DFT (r2SCAN) gives GaZn₆AuBa₂ [C2/m] a plasma frequency ωp of 3.03 eV, a √⟨v_F²⟩ of 4.47 ×10⁵ m/s, a ρ0λ product of 25.4 ×10⁻¹⁶ Ω m², a lowest free-carrier plasma energy of 2.47 eV, a max. plasma freq. of 3.28 eV and a ρ0λ along the best axis of 21.5 ×10⁻¹⁶ Ω m².